Au₁₂In₃Sb (Fmm2) | HSE06 hybrid DFT (remark: doubtful: it includes the strain energy of another functional's geometry) | enthalpy of formation: -0.10 eV atom⁻¹
full-Heusler LiIrGa₂ | DFT (PBEsol) | density of states within about 0.4 eV of the Fermi energy: 0.408 states/eV per atom
Co₂Ni (I4/mmm) | PET-OMat-S (machine-learned potential) | K0: 174 GPa
Sr₃As₂ (strontium arsenide) (P3̄m1), C on the As site, 1 in 12 | B3PW91 | calculated energy gap between occupied and unoccupied states: 1.564 eV | total magnetization of the cell: 1 μB | largest local magnetic moment (spin contribution): 0.364 μB
Y₂ZnAl (Fm3̄m) | r2SCAN meta-GGA | unit-cell parameter a: 7.183 Å
BaIrS₂ (Cmcm) | HISS | density of states within about 0.4 eV of the Fermi energy: 0.326 states/eV per atom
PdNiSn₂ (101̄0) (P3̄m1), 10.4 Å film | AM05 | vacuum work function: 4.11 eV
Hf₂ZrCoCu₂Al₃ (010) (Amm2), 5.6 Å film | HSE12s | calculated Eg: 0.00 eV
Y₂TaPd₉ (P4/mmm), neutral Y on the Pd site (site 4 of 4), 24-atom cell | DFT (PBEsol) | density of states within about 0.4 eV of the Fermi energy: 0.402 states/eV per atom
InSbSSe₂, neutral Se vacancy (next to 3 Sb) in a sheet, 35-atom cell | r²SCAN+D3(BJ) (remark: doubtful) | E_vac − E_CBM: 4.40 eV
LaPdZn (P31m), Hf substituting for La, 1 in 9 | BEEF-vdW (remark: doubtful: it includes the strain energy of another functional's geometry) | substitutional energy: 1.19 eV
Cs₂SiH₆ (Fm3̄m) | N12 | reciprocal of the direction-averaged inverse hole effective mass: 1.962 m_0
WSTe, In on the W site (6-fold site) in a sheet, 1 in 12 | DFT (PBEsol) (remark: doubtful) | total magnetization of the cell: 0.498 μB | largest local magnetic moment (spin contribution): 0.078 μB
InGa₃Se₃S, Fe on the Ga site (next to 1 In, 1 S and 2 Se) in a sheet, 1 in 12 | HISS | ionization energy: 6.66 eV
Nb4WSi3 (I4/mcm), (101) surface, 11.2 Å film | HISS | vacuum work function: 4.03 eV
HfZrMoZn (P4mm), neutral Zr on the Zn site, 32-atom cell, from the pure elements | PET-MAD-S 1.6 (machine-learned potential) | formation enthalpy: 1.34 eV